Simulation summary

HSE06+D3(BJ) run on TiTeSe (#8) finished: calculated energy band gap = 0.0 eV
DFT-PBEsol run on LuPd₄In (#216) finished: DOS within ~0.2 eV of E_F = 0.545 states/eV per atom, shear modulus (VRH average) = 48.16 GPa, Hill Young's modulus E_H = 130.4 GPa, C11 = 194.8 GPa, C12 = 125.8 GPa, C44 = 60.27 GPa
DFT-r2SCAN run on SnSi₂P₃ (#1) (remark: doubtful: it includes the strain energy of another functional's geometry) finished: ΔH_mix relative to SnP (R3m) and SiP (R3m) = 23.16 meV per atom
optB88-vdW run on La₂YTl₃S₃TeSe₂ (#1) finished: calculated energy band gap = 1.6 eV
DFT-r2SCAN run on HfZr₄Ag (#123) finished: V/N = 22 Å³/atom
HSE06+BSE run on Mg2ScTaO6 (R3), +1.5% biaxial strain in the (0001) plane, other dimensions held finished: binding energy of the lowest Q = 0 exciton = 1.097 eV, lowest optically allowed excitonic transition energy = 5.086 eV, n at 589 nm including e–h interaction = 2.125
DFT-HSE06 run on ordered Zn₀.₅Cd₀.₂₅Hg₀.₂₅S₀.₇₅Se₀.₂₅ (#38) finished: min. optical phonon freq. at Γ (imag. as negative) = 32.19 1/cm
DFT-PBEsol run on Ti4S3O3 (C2) finished: average nearest-neighbor distance around O (CN = 4) = 2.062 Å, average nearest-neighbor distance around S (CN = 4) = 2.410 Å
DFT-HSE06 run on CaCuO2 (P4/mmm), +2% uniaxial strain along [100], other dimensions held finished: DOS within ~0.2 eV of E_F = 0.143 states/eV per atom, strain energy E_s = 4.054 meV per atom, σ (uniaxial, tension positive) = 5.380 GPa
TPSS run on LaBiFeAlO₆ (#146) (remark: not the ground state) finished: net magnetic moment μ = 0.1 Bohr magnetons per atom
DFT-PBEsol run on HgZn3S2Se2 (Cmm2) finished: m_h* (harmonic average over directions) = 0.214 m₀, shear modulus (VRH average) = 25.47 GPa, Hill Young's modulus E_H = 67.82 GPa, Voigt-Reuss-Hill Poisson ratio ν_VRH = 0.331, longitudinal acoustic velocity (polycrystalline average) = 4.175 km/s, speed of sound (shear waves, polycrystal) = 2.097 km/s
PET-OMAD-S+D3(BJ) (machine-learned potential) run on KYSSe (#160) finished: E_f = -1.9 eV/atom
DFT (LDA) run on YMnSi (#129), at the lattice parameters of LaMnSi finished: net magnetic moment μ = 0.7 Bohr magnetons per atom
DFT-PBEsol run on ordered HgGeP₁.₅Sb₀.₅ (#5) (remark: without LO-TO splitting) finished: maximum zone-center phonon frequency (no LO-TO splitting) = 357 1/cm
DFT-r2SCAN run on TaNb₂Cr₂Mo (#65), under biaxial strain of +2.4% in the (010) plane finished: V/N = 16 Å³/atom
DFT-HSE06 run on NbPd2Al (P4/mmm), at 4 GPa finished: min. optical phonon freq. at Γ (imag. as negative) = 119.3 1/cm
HSEsol+SOC run on Pt₃S₂Se₄ (#156), at the lattice parameters of Sn₃S₂Se₄ finished: calculated min. direct gap = 1.181 eV
DFT (LDA) run on CaSnF₆ (#149), at a pressure of 4 GPa finished: V/N = 13 Å³/atom
DFT-PBEsol run on Cs₂KInCl₆ (#148) finished: E_f = -1.7 eV/atom
TPSSh run on TiSiC2 (P-4m2), at 10 GPa finished: calculated min. direct gap = 1.204 eV
PET-MAD-S 1.6 (machine-learned potential) run on Hf₂SnN (#166) finished: shear modulus (VRH average) = 65.34 GPa, Hill Young's modulus E_H = 168.6 GPa, C11 = 225.9 GPa, C12 = 80.28 GPa, C13 = 89.87 GPa, C33 = 233.0 GPa
DFT-r2SCAN run on ZnGaAsS (R3m) finished: cell length a = 3.921 Å, unit cell dimension c = 19.16 Å, theoretical density = 4.727 g/cm³, mean distance to the closest neighbouring atom = 2.376 Å, shortest As–neighbor distance in the first coordination shell = 2.406 Å, maximum distance from As to its first-shell neighbors = 2.427 Å
DFT-PBEsol run on Ca2CrN2 (C2/m) finished: DOS within ~0.2 eV of E_F = 0.391 states/eV per atom
DFT-r2SCAN run on Ba₂Sb₂O₂Te₃ (#12) finished: V/N = 30 Å³/atom